Simulation summary

- free-standing (100) slab of polar orthorhombic (Pca21) Hf0.5Zr0.5O2 with 6 cation layers, polar direction c, Hf and Zr on alternate planes, 1×2 cell, adsorbate-free, 2 Lu on the Hf sublattice with 1 O vacancy per 51 Å² cell, dopants in the innermost layers: one-shot HSE06 on r2SCAN+rVV10 orbitals and geometries (remark: not checked against measurements; includes a rearrangement of a face) solution energy of Lu taking up bixbyite Lu2O3 and giving off monoclinic HfO2 0.506 eV per Lu
- a-InGaO (In:Ga = 1:5), O atom (bonded to 3 Ga at 1.85 to 2.00 Å), sample 6, generated by quenching, no defect introduced: LAK on r2SCAN geometries (remark: such values missed their lab check; a learned potential made the glass) NQCC C_Q for ¹⁷O 5.31 MHz
- an intermediate of the gas-phase ligand exchange TaF5 + Ga(CH3)3 → Ta(CH3)F4 + Ga(CH3)2F, singlet, with both the old and the new bonds: ωB97X-D3(BJ) ΔS with respect to the free reactants at 298 K and 1 bar -172.7 J/(mol K), net charge of the first reactant fragment from Hirshfeld population analysis -0.15 e
- magnesium oxide (MgO) in Fm-3m, Ni_Mg defect, spin-polarized, total moment 2 μB at charge state 0 and 1 μB at charge state -1: HSE06 + one-dimensional multiphonon theory (remark: such values missed their lab check badly, and real capture can be far faster) direct NMP electron capture cross section, 300 K, charge state 0 2.3e-16 cm², direct NMP electron capture cross section, 150 K, charge state 0 3.3e-16 cm², direct NMP electron capture cross section, 450 K, charge state 0 1.8e-16 cm², direct multiphonon electron capture coefficient at 300 K for the defect in charge state 0 4.5e-09 cm³/s, activation energy of the electron capture cross-section near 300 K, charge state 0 -0.01 eV
- aqueous [CrO2(C3H3O4)(OH)], tetrahedral, singlet, ligand bound by 1 carboxyl O, protonated at carboxyl O; ligand, in any protonation state: malonate: ωB97M-V/SMD//B3LYP-D4 with no outer waters Cr IAO atomic charge 1.49 e, malonate group charge from IAO analysis -0.43 e, average oxo ligand charge (IAO) -0.41 e, net IAO charge on coordinated hydroxide -0.24 e, IAO partial charge of the most positively charged hydrogen atom 0.443 e
- a-InGaO (In:Ga = 3:1), Ga atom (bonded to 5 O; 2.43 Å from the defect) at an O vacancy (charge 0; the missing O was bonded to 3 In and 1 Ga; nearest metals In at 1.7 Å, In at 2.0 Å, Ga at 2.4 Å, In at 2.7 Å and In at 3.6 Å): LAK on r2SCAN geometries (remark: such values missed their lab check; a learned potential made the glass) ⁷¹Ga QCC (C_Q) 39.1 MHz
- HZO (HfZrO4) in Pc, Mg_Hf-V_O complex, polar orthorhombic phase, Hf and Zr in alternate (001) planes, charge -1, spin 1/2, on the O site with 2 Hf and 1 Zr at a mean 2.11 Å, about C1 symmetry, nucleus: O with 2 Hf at 2.12 to 2.24 Å and 2 Zr at 2.15 to 2.23 Å, 2.23 Å from the atom with the most spin: r2SCAN on HSE06 geometries (remark: in a test radical the isotropic part was over 25% off the all-electron value) ¹⁷O isotropic hyperfine coupling constant -11.8 MHz, axial component of the ¹⁷O hyperfine tensor, (A∥ − A_iso)/2 -1.34 MHz
- gaseous Hf(OEt), name: ethoxohafnium: binary-encounter-Bethe (BEB) theory on Hartree-Fock orbitals with an ωB97M-V threshold (remark: not checked against measurements; its ionization threshold is unsure) electron-impact TICS at 8 eV 1.35 Å², electron-impact TICS at 10 eV 2.87 Å², electron-impact TICS at 12 eV 4.04 Å², electron-impact TICS at 15 eV 5.63 Å²
- gas-phase reaction Ni(CH2CHCH2)2 + HI → Ni(CH2CHCH2)I + CH3CHCH2: transition-state theory with Eckart tunneling on PW6B95-D3(BJ)//ωB97X-D3(BJ) (remark: the same calculation in ωB97M-V missed its lab check on rates) decadic logarithm of the reaction rate constant in cm³ per molecule per second at 100 °C in the high-pressure limit -15.3, decadic logarithm of the reaction rate constant in cm³ per molecule per second at 200 °C in the high-pressure limit -14.8, decadic logarithm of the reaction rate constant in cm³ per molecule per second at 300 °C in the high-pressure limit -14.5, decadic logarithm of the reaction rate constant in cm³ per molecule per second at 400 °C in the high-pressure limit -14.2
- clean Ti(0001) surface, surface Ti atom (bonded to H and 9 Ti; 0.1 Å below the adsorbate-free surface's top heavy atom) beside reacted iPrOH (split into C3H7O (on Ti) and H (on Ti)), adsorbed at a surface density of 0.84 × 10¹⁴ per cm²: r2SCAN+rVV10 (remark: other products may be lower) d(Ti–H) 1.84 Å, d_min(Ti–Ti) 2.75 Å, maximum Ti–Ti bond length 2.93 Å
- orthorhombic (Pca2_1) ZrO2(001) ferroelectric capacitor with Mo(110) electrodes at zero bias, 8 cation planes thick, bcc Mo strained to fit the film, abrupt single-domain model, polarization counted from cubic fluorite, with 1/2 N added for each outermost cation at its top interface, at the bottom electrode: PBEsol on r2SCAN+rVV10 geometries (remark: the same calculation in r2SCAN+rVV10 missed its lab check; includes any change in the interface's bonding) electron barrier with polarization pointing away from the electrode minus that with it pointing toward the electrode -0.08 eV
- diamond cubic silicon, S_Si-Se_Si complex, charge +1, spin 1/2, about C3v symmetry, nucleus: Se with 3 Si at 2.41 Å, part of the defect, 4.19 Å from the atom with the most spin: r2SCAN on HSE06 geometries (remark: probably depends on the cell's size; sensitive to the k-mesh) Voronoi atomic spin population ρ 0.016 electrons